First-principles data

DFT-r2SCAN run on EuSiCO (P3m1, trigonal) finished: N(E) within ~0.2 eV of EF = 0.832 states/eV per atom, avg. Fermi velocity vF = 1.762 10⁵ m/s, near-EF spin polarization = 65.58 %, largest local spin magnetic moment μ_spin = 6.133 μB